W2Ru5Ni (Amm2) (+2% biaxial strain in the (001) plane, other dimensions held) was studied in MS-B86bl (remark: doubtful: the average over energy may be far from the value at the Fermi level itself, and can even change the other way), where its electronic density of states near the Fermi level (within about 0.2 eV) equals 0.678 states/eV per atom.